DFT results

Crystal  Symmetry  Case  Theory  Remark  Result  measured
ordered YGa0.5In0.5N2  #65  -  DFT-HSE06  -  density 6.537 g/cc; mean Ga-site bond distance (CN = 6) 2.351 Å  -
KInI3  #148  -  DFT (LDA)  -  lowest q = 0 optical phonon frequency ν_opt (minus sign if imaginary) 30.18 1/cm  -
Sc4Sb3Se  #65  -  DFT-r2SCAN  -  enthalpy of formation -1.30 eV/atom  -
Mn2GeSe4  #121  -  PET-OMat-S (machine-learned potential)  doubtful: it relaxed to a cell whose proportions differ from the given one's by over 8%  bulk modulus B 30 GPa  -
K3Na2AuO2Te  #115  ε_biax = +2% in the (001) plane, all other strains zero  DFT-PBEsol  -  reciprocal of the direction-averaged inverse hole effective mass 1.470 m₀; strain energy per atom 3.442 meV atom⁻¹; mean biaxial stress (tension positive) 1.081 GPa  -
CsLiOsO4  I-4  -  SOGGA11-X  -  atomic volume 21.2 Å3/atom  -
zirconium triselenide  #11  [010], [100] shear strain component = +0.75%  r²SCAN+D3(BJ)  -  calculated energy band gap 0.60 eV  unstrained ZrSe3 (ZrSe3 type, P21/m): optical gap = 1.25 eV
Cd2SnGeP3As  Pm  -  DFT-r2SCAN  -  atomic volume 25.0 Å3/atom  -
Ga2In4AsSb5  #25  -  DFT-r2SCAN  -  atomic volume 31.9 Å3/atom  -
V4AuAlB2  P-6m2  -  DFT-HSE06  -  lowest q = 0 optical phonon frequency ν_opt (minus sign if imaginary) 85.91 1/cm  -
ScSiSe3  #162  -  r²SCAN+D3(BJ)+SOC  doubtful  average electron effective mass 0.93 m₀  -
Y2Co6Al3B  #187  -  DFT-HSE06  doubtful  total magnetic moment per atom 0.71 Bohr magnetons per atom  -